HISS gives a V_O defect in the vicinity of the interface between Al₂O₃ and the As-terminated (001) surface of GaAs (4.0 Å into the amorphous Al2O3 from interface 1, the upper As-terminated (001) face of GaAs against Al2O3, at a site bonded to 3 Al, Fermi level at the VBM of GaAs, against O2 molecules) (remark: one site in one model; not converged with the cell's size; not checked against measurements) an E^f (q = +1) of 5.52 eV and an E^f (q = 0) of 5.21 eV. ωB97M-V/SMD//B3LYP-D4 predicts that the aqueous cleavage of the Si-C bond of SiF3-CH2SiH3 (a cluster model of SiC or SiCO) by NH2O⁻ (3 further explicit waters, etchant at 1 mol/L, associative path) (remark: this method missed its lab check) has a ΔE_elec of hydrogen-transfer TS4 relative to infinitely separated reactants of -15.4 kJ/mol, an E(adduct INT4) − E(separated reactants) of -113.4 kJ/mol, an electronic energy of the fifth transition state relative to the separated reactants (Si-C breaks and H transfer) of -22.0 kJ/mol and a relative electronic energy of the product complex (separated reactants set to zero) of -208.7 kJ/mol. TASK predicts that Cu substituting for In near the a-HfO₂/a-In₃GaZn₂O₈ interface (within a-In₃GaZn₂O₈, 0.6 Å beyond interface 2, first shell of 6 O) (remark: one site in one model; shallow levels aren't counted) has a lowest-formation-energy charge state with the Fermi level at the valence band edge of amorphous In₃GaZn₂O₈ of 0.00 e and an equilibrium defect charge in the n-type limit, E_F = E_C of amorphous In₃GaZn₂O₈ of -1 e. LC-ωPBE-D3(BJ)/SMD//B3LYP-D4 predicts that germanium-silicon bond oxidation by an aqueous etchant of H₂O₂ plus HCl in the GeH(SiH₃)(OH)-SiH₃ cluster used to model SiGe (3 additional explicit water molecules, 1 M preassociated etchant, stepwise oxidation) (remark: this method missed its lab check; the change with temperature is unreliable; ωB97M-V's barriers for Ge and SiGe are far above those from measured etch rates) has a log10 of the per-bond transition state theory rate in s⁻¹ at 80 °C with 1 M preformed etchant complex of -5.8.